Simulation summary

Calculations on NaGeVO₄ (Pnma) with r2SCAN meta-GGA yield a magnetic moment per atom of 0.00 Bohr magnetons per atom. With DFT-LDA, we obtain for Ru₂FeTa (Fm3̄m) a magnetic moment per atom of 1.10 Bohr magnetons per atom. Calculations on CoAl₃ (P6̄m2) with DFT (PBE) yield a magnetic moment per atom of 0.09 Bohr magnetons per atom. With r2SCAN meta-GGA, we obtain for Ba₂RuSnO₆ (C2/m) (in the unit cell of Sr₂RuSnO₆) a magnetic moment per atom of 0.20 Bohr magnetons per atom. With revPBE, we obtain for Cd₄MnSe₅ (R3m) (pressure: 1 GPa) a magnetic moment per atom of 0.50 Bohr magnetons per atom. Calculations on Mn₃AlB (Pm3̄m) (pressure: 10 GPa) with DFT-LDA yield a magnetic moment per atom of 0.86 Bohr magnetons per atom. Calculations on spinel copper thiochromite (pressure: 5 GPa) with vdW-DF-cx yield a magnetic moment per atom of 0.72 Bohr magnetons per atom. In experiments on CuCr2S4 (spinel, Fd-3m) at ambient pressure, the saturation moment per atom is 0.654 μB (4 K). Calculations on Hf₂Nb₂CrN₅ (I4/mmm) (+2.4% (001) biaxial strain, out-of-plane dimension fixed) with DFT (PBEsol) yield a magnetic moment per atom of 0.21 Bohr magnetons per atom. Calculations on Na₂NiTiO₄ (P2/m) (+0.75% equibiaxial strain in (100)) with RPBE+U yield a magnetic moment per atom of 0.25 Bohr magnetons per atom. Calculations on Fe₃Co₄PtPd₄ (Pmm2) (-0.75% equibiaxial strain in (010)) with vdW-DF2 yield a magnetic moment per atom of 1.43 Bohr magnetons per atom. With DFT (PBE), we obtain for MoOS (F4̄3m) (applied [001]–[110] shear of +5.4%) a magnetic moment per atom of 0.67 Bohr magnetons per atom. Calculations on CrSSe (P3m1) (-4.5% biaxial strain in the (0001) plane) with SCAN yield a magnetic moment per atom of 0.77 Bohr magnetons per atom. With DFT (PBE), we obtain for GeFe₂O₄ (Fd3̄m) ([111] axis strained uniaxially by +1.6%) a magnetic moment per atom of 1.14 Bohr magnetons per atom. With DFT (PBEsol), we obtain for Fe₂PtPd₉ (P4/mmm) a magnetic moment per atom of 0.78 Bohr magnetons per atom. With r2SCAN meta-GGA, we obtain for Mn₄InAlB₄ (Cmmm) (in the ferromagnetic phase) a magnetic moment per atom of 0.61 Bohr magnetons per atom. Calculations on NiVAs2 (Pmn21) (-1.6% uniaxial strain along [100]) with DFT (PBEsol) yield a magnetic moment per atom of 0.17 Bohr magnetons per atom. With DFT (PBEsol), we obtain for Sr₂HfMnO₆ (P4/mmm) (-2.4% equibiaxial strain in (001)) (remark: not the ground state) a magnetic moment per atom of 0.30 Bohr magnetons per atom. With DFT (PBEsol), we obtain for Cu₂ZnSiO₄ (P3̄m1) a magnetic moment per atom of 0.03 Bohr magnetons per atom. Calculations on Mn₂Ir₄HgGe (R3̄m) with DFT (PBEsol) yield a magnetic moment per atom of 1.02 Bohr magnetons per atom. Calculations on Rb₂LiNiF₆ (Fm3̄m) with r2SCAN meta-GGA yield a magnetic moment per atom of 0.00 Bohr magnetons per atom. Calculations on MnCoNi₆ (Pmm2) ([001] axis strained uniaxially by +4.5%) with DFT (PBE) yield a magnetic moment per atom of 1.10 Bohr magnetons per atom. Calculations on VIrSb (Pbca) with DFT (PBE) yield a magnetic moment per atom of 0.00 Bohr magnetons per atom. Calculations on silver nickel oxide (P6₃/mmc) with DFT (PBE) yield a magnetic moment per atom of 0.23 Bohr magnetons per atom. With WC, we obtain for cubic LaFeO3 (Pm-3m) a magnetic moment per atom of 0.57 Bohr magnetons per atom. Measurements on LaFeO3 (orthorhombic perovskite, Pnma) find a saturation moment per atom of 0.0088 μB (single crystal, in a saturating field, weak ferromagnetic moment of canted antiferromagnet, bulk).